Compound & Symmetry & Theory & Remark & Formation energy [eV/atom] \\
\hline
YGaAlN₃ & Imm2, #44 & PET-MAD-S 1.6 (machine-learned potential) & - & -1.04 \\
LuAgF₄ & R3̄m, #166 & GGA-PBE & doubtful & -2.94 \\
SnMoTe4 & P2/m & MACE-MPA-0 (machine-learned potential) & doubtful: it includes the strain energy of another functional's geometry & -0.11 \\
ordered PtGe₀.₅Si₀.₅ & Pmn2₁, #31 & r²SCAN+SOC & doubtful: it includes the strain energy of another functional's geometry & -0.54 \\